Computed values

bare RuAl (110) substrate, surface Ru atom (bonded to 6 Al and 4 Ru, and to Cl of the adsorbate; 0.1 Å above the adsorbate-free surface's top heavy atom; one of 2 alike) beside intact adsorbed SiCl4, coverage 1.00 × 10¹⁴ cm⁻² | RPBE ΔSCF on r2SCAN+rVV10 geometries (remark: its lab check passed, but had no case like this; at best metastable, as a reacted form is lower) | XPS chemical shift of Ru 3d5/2 from the substrate component -0.02 eV